Computed values

Calculations on substitutional Zn on the Al site (next to 6 Al, 4 Co and 4 Cu) in RuCoCu2Al4 in P4mm (1 out of 16) with PBEsol yield an energy of substitution of 0.75 eV. With PBEsol, we obtain for substitutional W on the Al site in L21 Co2FeAl (1 out of 8) an energy of substitution of 1.97 eV. With TM, we obtain for Pb substituting for Ca in Ca2SnO4 in Pbam (1 in 8) (remark: doubtful: it includes the strain energy of another functional's geometry) an energy of substitution of 4.47 eV. With PBEsol, we obtain for substitutional Ti on the Nb site in TaNbW2 in F-43m (1 out of 8) an energy of substitution of 0.11 eV. With HSE06, we obtain for substitutional Pd on the Y site (15-fold site) in Mn5Si3-type Y5Si3 (1 out of 20) (remark: doubtful: it includes the strain energy of another functional's geometry) an energy of substitution of 1.42 eV. Calculations on substitutional Ta on the Nb site (site 1 of 2) in Nb2WMo4 in R3m (1 out of 8) with r2SCAN+SOC yield an energy of substitution of -0.14 eV. With HSE06, we obtain for substitutional Cd on the Ag site (2-fold site) in silver antimony sulfide in P-1 (1 out of 8) (remark: doubtful: it includes the strain energy of another functional's geometry) an energy of substitution of 0.70 eV. With r2SCAN, we obtain for substitutional Pb on the Ag site in a sheet of Ag2HfCl6 (1 out of 8) an energy of substitution of 0.59 eV. Calculations on substitutional C on the O site (next to 4 Y) in Y2Mo2O7 in I41/amd (1 out of 28) with PBEsol (remark: doubtful) yield an energy of substitution of 7.99 eV. Calculations on Ca substituting for La (18-fold site) in La2CoPd3Ge4 in P4mm (1 in 8) with r2SCAN yield an energy of substitution of 0.93 eV. Calculations on substitutional vanadium on the Hf site in HfAsP in P4/nmm (1 out of 8) with SCAN+rVV10 (remark: doubtful: it includes the strain energy of another functional's geometry) yield an energy of substitution of 1.71 eV. With r2SCAN, we obtain for Cl substituting for N in Ba3FeN3 in P63/m (1 in 12) (remark: doubtful: it includes the strain energy of another functional's geometry) an energy of substitution of -1.07 eV. With PBEsol, we obtain for substitutional Ga on the Zn site (site 1 of 2) in MgHgZn2Te4 in I-4 (1 out of 8) (remark: doubtful) an energy of substitution of 0.69 eV. With PBEsol, we obtain for Ga substituting for Si in La3CuSiS7 in P63 (1 in 4) an energy of substitution of 1.22 eV. With PBEsol, we obtain for substitutional As on the O site in pyrite iridium oxide (1 out of 16) an energy of substitution of 3.59 eV. Calculations on substitutional Al on the In site (12-fold site) in LaAuIn5 in P4/mmm (1 out of 20) with HSE06 (remark: doubtful: it includes the strain energy of another functional's geometry) yield an energy of substitution of 0.36 eV. With HSE06, we obtain for substitutional Sc on the Zr site in Zr2RuPt3Si4 in P-4m2 (1 out of 8) an energy of substitution of 0.12 eV. Calculations on substitutional Sn on the Al site (site 1 of 5) in In2Al5As6Sb in Cm (1 out of 10) with PET-OMat-S (machine-learned potential) yield an energy of substitution of 1.04 eV. Calculations on substitutional Se on the N site in pyrite-type GeN2 (1 out of 16) with HSE06 (remark: doubtful: it includes the strain energy of another functional's geometry) yield an energy of substitution of 6.77 eV. With rVV10, we obtain for substitutional Sc on the Zr site in ZrTiSe4 in P2/m (1 out of 4) an energy of substitution of -0.16 eV. Calculations on Zr substituting for Ti in TiAuAl in F-43m (1 in 8) with SCAN+rVV10 (remark: doubtful: it includes the strain energy of another functional's geometry) yield an energy of substitution of -0.25 eV. Calculations on substitutional Pd on the Cu site (next to 6 Hf and 3 Zn) in HfCuZn in P31m (1 out of 9) with HSE06 yield an energy of substitution of -1.34 eV. Calculations on substitutional Ge on the P site in LiMnPO5 in P-1 (1 out of 4) with PBEsol yield an energy of substitution of 3.73 eV. With r2SCAN+SOC, we obtain for substitutional I on the S site in V5S4 in I4/m (1 out of 12) (remark: doubtful: it includes the strain energy of another functional's geometry) an energy of substitution of 3.40 eV.